{"compound": "monoclinic Cr5Te8", "space_group": "C2/m", "method": "r2SCAN+rVV10", "atomic volume [A^3/atom]": 25.3}